DFT results

Zr2V2C3N (space group R-3m) by PBEsol => D(E) averaged from about 0.2 eV below to about 0.2 eV above E_F 0.414 states/eV per atom, modulus of rigidity (Hill average) 162.0 GPa, modulus of elasticity (Hill average) 406.6 GPa, c11 473.6 GPa, c12 118.5 GPa, c13 219.0 GPa
Hf2NbMn3 (space group R-3m) by SCAN => D(E) averaged from about 0.2 eV below to about 0.2 eV above E_F 0.805 states/eV per atom, near-E_F spin polarization -36.50 %, largest single-site spin moment (m_max) 2.341 Bohr magnetons
LaOs2Ga2C (space group P4/mmm) by BLYP => D(E) averaged from about 0.2 eV below to about 0.2 eV above E_F 0.520 states/eV per atom
Ni2Co5Cu (space group Cmmm), on the lattice of Pt2Co5Cu by PBEsol => D(E) averaged from about 0.2 eV below to about 0.2 eV above E_F 1.250 states/eV per atom, near-E_F spin polarization -73.68 %, largest single-site spin moment (m_max) 1.760 Bohr magnetons, magnetocrystalline anisotropy energy (MAE, easy axis positive) 0.037 meV/atom, MAE per unit volume (positive for easy-axis anisotropy) 0.506 MJ/m³, local orbital moment on the most magnetic species 0.094 Bohr magnetons
ScInPo2 (space group P-3m1) by SG4 => D(E) averaged from about 0.2 eV below to about 0.2 eV above E_F 0.214 states/eV per atom, average Fermi velocity 5.212 10⁵ m/s, modulus of rigidity (Hill average) 16.85 GPa, modulus of elasticity (Hill average) 43.72 GPa, c11 49.47 GPa, c12 22.95 GPa
TiPt2Al5 (space group P2/m) by rMS-RPBEl => D(E) averaged from about 0.2 eV below to about 0.2 eV above E_F 0.511 states/eV per atom
FeSi-type RhSn, P = 1.5 GPa by r2SCAN => D(E) averaged from about 0.2 eV below to about 0.2 eV above E_F 0.268 states/eV per atom
Sc3TiPd4 (space group I4/mmm), -1% equibiaxial strain in (001) by rMS-RPBEl => D(E) averaged from about 0.2 eV below to about 0.2 eV above E_F 0.831 states/eV per atom
AgCu (space group P4/mmm), -2.25% uniaxial strain along [110] by HSE06 => D(E) averaged from about 0.2 eV below to about 0.2 eV above E_F 0.227 states/eV per atom, average Fermi velocity 14.76 10⁵ m/s
rhombohedral Bi (space group R-3m), strained +1.5% in shear between [1-100] and [11-20] by WC (remark: doubtful: the k-mesh, or the interpolation on it, may be too coarse) => D(E) averaged from about 0.2 eV below to about 0.2 eV above E_F 0.119 states/eV per atom
ZrIrSi (space group P-62m) by LDA => D(E) averaged from about 0.2 eV below to about 0.2 eV above E_F 0.511 states/eV per atom
C40 TaSi2 (space group P6422), +2% uniaxial strain along [11-20] by r2SCAN => D(E) averaged from about 0.2 eV below to about 0.2 eV above E_F 0.321 states/eV per atom, strain-induced change in total energy 6.248 meV/atom, longitudinal stress in uniaxial tension (+) or compression (−) 6.817 GPa
ScSnN2 (space group P4/mmm) by LDA => D(E) averaged from about 0.2 eV below to about 0.2 eV above E_F 0.301 states/eV per atom, average Fermi velocity 7.240 10⁵ m/s
Ni5In2Sn (space group I4/mmm) by AM05 => D(E) averaged from about 0.2 eV below to about 0.2 eV above E_F 0.648 states/eV per atom
NiTlSe (space group C2/m) by HSE06 (remark: doubtful: it relaxed to a cell whose proportions differ from the given one's by over 8%) => D(E) averaged from about 0.2 eV below to about 0.2 eV above E_F 0.117 states/eV per atom
ZrNi5 (space group C2/m) by r2SCAN => D(E) averaged from about 0.2 eV below to about 0.2 eV above E_F 0.988 states/eV per atom
W4Ir2PtAg (space group Pmm2), +0.5% equibiaxial strain in (001) by vdW-DF-cx => D(E) averaged from about 0.2 eV below to about 0.2 eV above E_F 0.535 states/eV per atom
NbMoCu3Al3 (space group Pmm2), +1.2% uniaxial strain along [001] by LDA => D(E) averaged from about 0.2 eV below to about 0.2 eV above E_F 0.571 states/eV per atom
RhPd4Zn5 (space group P4/mmm), +3% uniaxial strain along [001] by LDA => D(E) averaged from about 0.2 eV below to about 0.2 eV above E_F 0.357 states/eV per atom
GaGeBi2 (space group Fm-3m) by r2SCAN (remark: doubtful) => D(E) averaged from about 0.2 eV below to about 0.2 eV above E_F 0.594 states/eV per atom, average Fermi velocity 10.05 10⁵ m/s
RhSi2 (space group Fm-3m) by HSEsol => D(E) averaged from about 0.2 eV below to about 0.2 eV above E_F 0.281 states/eV per atom, average Fermi velocity 10.13 10⁵ m/s
Fe6BSi2 (space group P-62m) by PBEsol+SOC => D(E) averaged from about 0.2 eV below to about 0.2 eV above E_F 0.574 states/eV per atom, largest single-site spin moment (m_max) 2.198 Bohr magnetons, magnitude of the largest atomic orbital magnetic moment 0.050 Bohr magnetons
ZrNi2Si2 (space group I4/mmm), -2% equibiaxial strain in (100) by r2SCAN => D(E) averaged from about 0.2 eV below to about 0.2 eV above E_F 0.508 states/eV per atom, strain-induced change in total energy 11.44 meV/atom, mean in-plane normal stress in the tension-positive convention -7.000 GPa
BaCuSO (space group Pmmm) by HSE03+SOC => D(E) averaged from about 0.2 eV below to about 0.2 eV above E_F 0.246 states/eV per atom, average Fermi velocity 6.226 10⁵ m/s